Calculated properties

r2SCAN+rVV10 predicts that the reaction AlMe3 → AlC2H6* + CH3* (AlMe3 = trimethylaluminium) on a-SiO2 (4.1 OH/nm²) (surface cell area 1.45 nm²) (remark: this method missed its lab check on barriers; one patch of a glass that a learned potential made; the slab has a lower form) has a reaction barrier from the adsorbed state of 2.69 eV and a transition-state energy relative to the separated reactants of 1.54 eV.

r2SCAN+rVV10//rev-vdW-DF2 gives CH2NCHC(CH2)O* on Cu(111) (remark: the same calculation in rev-vdW-DF2 missed its lab check) a formation energy w.r.t. CH4(g) + NH3(g) + H2O(g) + H2(g) of 6.12 eV.

PBEsol ΔSCF on r2SCAN+rVV10 geometries gives an N atom (in C4H12N2Si; bonded to 2 C and Si) of reacted SiH2(NMe2)2 (split into C4H13N2Si (on Ru) and H (on Ru)) on clean Ru(0001) (areal coverage of 0.99 per square nanometer) (remark: its lab check passed, but had no case like this; other products may be lower) an EB(N 1s) (EF = 0, calibrated to one experimental line) of 398.28 eV.

DFT-HSE06 predicts that oxygen-deficient ferroelectric o-phase Hf0.75Zr0.25O2 (Pca2_1), uncompensated, O-site vacancy fraction 1.56% (fully relaxed, single Hf24Zr8O63 SQS) (remark: not checked against measurements) has a Hill average of the bulk modulus, KH of 215 GPa and a polycrystalline shear modulus in the Hill approximation of 115 GPa.

rev-vdW-DF2 predicts that the reaction Ir(EtCp)(cod)* → Ir(cod)* + (EtCp)* on Ir(111) precovered with 1.2 (EtCp) per nm² (1.61 nm² cell, cod: 1,5-cyclooctadiene) (remark: this method missed its lab check on clean surfaces' barriers; the barrier may be too high, as the path starts above the reactants' lowest state; any barrier to entering the layer is left out; the saddle is mainly another motion than the bond's breaking) has a transition-state energy referenced to the vapour-phase reactant of -0.01 eV.

rev-vdW-DF2 gives the adsorbate reaction HI* + F* ⟶ HF* + I* on the (110) surface of tungsten an iodine-hydrogen distance in the activated complex (bond being broken) of 1.73 Å, a dTS(H-F), forming bond of 1.53 Å, a modulus of the imaginary harmonic frequency of the transition structure on a rigid slab of 404 cm^-1, a net Bader charge on the adsorbate in the activated complex of -0.62 e and a ΔZPE‡ (forward) of -0.01 eV.

DFT-PBEsol predicts that 2-atom Ag cluster on the TiN(111) surface terminated with a monolayer of F substituting for the next N layer (no reaction with the surface) (remark: the same calculation in r2SCAN+rVV10 missed its lab check; an idealized termination) has an energy of the heaped or upright form less the flat-lying form of -0.05 eV.

DFT-HSE06 predicts that N on Si's site in beta-Si3N4 (P63/m) (charge -2, spin 1/2, about C1 symmetry, nucleus: Si with 4 N at 1.72 to 1.78 Å, 2.6 Å from the atom with the most spin) (remark: the isotropic part lacks core polarization) has an eigenvalue of A(²⁹Si) closest to zero of 2.75 MHz, a ²⁹Si hyperfine parameter A2 (principal values ordered by magnitude) of 4.43 MHz and a largest-magnitude principal component of A(²⁹Si) of 5.65 MHz.

r2SCAN on r2SCAN+rVV10 geometries predicts that reacted HCl (split into Cl (with no bond to the surface) and H (on N)) on amorphous Si2N2O with 1.7 NH2, 3.4 OH and 3.4 NH per nm² (areal coverage of 0.85 per square nanometer) (remark: one small patch, and a learned potential made the glass; the surface is metastable, as it has a lower form; other products may be lower) has an adsorbate-induced vacuum level shift relative to the adsorbate-free surface of 0.97 eV.

rev-vdW-DF2 predicts that the reaction Al(CH3)* → Al* + CH3* on Mo(111) has an aluminum-carbon distance in the activated complex (bond being broken) of 3.51 Å, a modulus of the imaginary harmonic frequency of the transition structure on a rigid slab of 54 cm^-1, a net Bader charge on the adsorbate in the activated complex of 0.01 e and a ΔZPE‡ (forward) of -0.02 eV.

DFT-r2SCAN predicts that interstitial N in ordered Hf0.5Zr0.5O2 (Pc) (ordered phase of the alloy, lowest-energy point on the hopping path) (remark: a rival form or path lies close; not checked against measurements) has a defect relaxation volume in charge state -3 at EF = E_VBM of 10.3 Å³ and a ΔV_rel (q = -3, EF = EC) of 4.0 Å³.

LAK with a full core hole on r2SCAN geometries predicts that an O atom (neighbours Ga at 1.82 Å (which has 4 O), Zn at 1.89 Å (3 O), In at 2.23 Å (6 O); 2.67 Å from the defect) at an O vacancy (charge 0; the missing O was bonded to 1 Ga and 2 Zn; nearest metals Zn at 1.5 Å, Ga at 1.7 Å, Zn at 1.9 Å, Zn at 3.2 Å and Zn at 3.5 Å) in amorphous InGaZnO4 (cooled at 3 K/ps) (1 eV broadening, energy scale calibrated to ZnO's measured peak) (remark: such values missed their lab check; a learned potential made the glass) has a leading-edge position of the O K-edge XAS at σ_abs = 0.25 Mb of 531.73 eV, a center of gravity of the O K-edge absorption from 528 to 548 eV of 538.63 eV, an oxygen K-edge absorption peak energy (1st of 4 peaks) of 534.0 eV, a photon energy of O K-edge absorption peak 2 of 4 of 538.0 eV, an energy position of peak 3 of 4 in the O K-edge absorption spectrum of 541.3 eV and an oxygen K-edge absorption peak energy (4th of 4 peaks) of 546.9 eV.

r2SCAN+rVV10 gives the reaction AsH3(g) → AsH2* + H* (dissociative adsorption) at the two atoms of one dimer (bare Si and bare Si) on clean Si(001) 2×1 surface, four-dimer cell (1.18 nm² supercell) a r(As-Si), bond formed, in the product geometry of 2.38 Å and a r(H-Si), bond formed, in the product geometry of 1.49 Å.

DFT (LDA) gives polar orthorhombic (Pca21) Hf0.5Zr0.5O2 with Ce on 6.25% of the cation sites ((001) film at +2% biaxial strain, one quasi-random Hf15Zr15Ce2O64 cell, uniform polarization reversal with oxygen crossing the cation planes, through Pbcm) (remark: not checked against measurements) a switching barrier Eb of 142.3 meV per formula unit, a ΔE(reversed − initial), same dopant site occupancy of 0.1 meV per formula unit and a ferroelectric polarization Ps along c, half of the total reversal 2P_s of 69.7 μC/cm2.

r2SCAN-D4/SMD//B3LYP-D4 predicts that the silicon nitride wet-etch step in which water, aided by NH3, cleaves the Si-N bond of the model cluster Si(NH2)2(OH)-NHSiH3 in aqueous solution (associative pathway, 3 additional explicit waters, etchant concentration 1 mol/L) (remark: this method missed its lab check; ωB97M-V's Si-N barriers are far below those from measured etch rates) has a free energy of activation ΔG_act (25 °C, max. rise from reactants or any prior minimum) of 44.8 kJ mol⁻¹ and a common logarithm of the transition-state theory (TST) rate per bond per second in 1 molar etchant at 25 °C of 4.9.

r2SCAN+rVV10 on rescaled rev-vdW-DF2 geometries gives N filling a single Rh vacancy 0.5 Å beneath the MnP-type RhSi(011) surface with Si termination (N relaxes to an off-site position, axes chosen so that b < a < c) (remark: the same calculation in rev-vdW-DF2 missed its lab check on pure metals) a substitutional incorporation energy (N source: gaseous NH3 minus 3/2 H2, Rh sink: crystalline Rh) of 3.04 eV and a segregation energy ΔE_seg referenced to a like site 3.3 Å beneath the surface (negative values favour this site) of -0.54 eV.